Task: estimate the DFT-r2SCAN result for Y7B [Pmmn] (remark: the magnetic order is undecided).
Answer: maximum magnetic moment on an individual atom 0.41 μB, saturation magnetisation μ_0M_s 0.19 T, magnitude of the spin polarization at the Fermi level 3 % and min(E_non-FM) − EFM 0.0 meV per magnetic atom